Simulation summary

At the HSE06 hybrid DFT level, Au6PdHf (C2) shows a DOS within ~0.4 eV of EF of 0.310 states/eV per atom.

At the HSE06 hybrid DFT level, MoNbTi2S8 (Pmm2) shows a DOS within ~0.4 eV of EF of 0.166 states/eV per atom.